{"formula": "Ir growth on Ir(111) by thermal ALD, half-cycle A: Ir(CH2CHCH2)(CO)3, half-cycle B: CH3OH", "case": "doses: 10 Pa for 2 s then 100 Pa for 10 s, with 5 s purges", "xc": "a mean-field microkinetic model on r2SCAN+rVV10//rev-vdW-DF2 (worse than guessing on published processes)", "remark": "this model missed its lab check; the model has no sink for the precursor's carbon, so any that stays limits growth; no growth of Ir, with solid C favoured; that may be false, as this functional puts deposition too far uphill", "net Ir growth per cycle (100 °C) [atoms/nm²]": 0.00}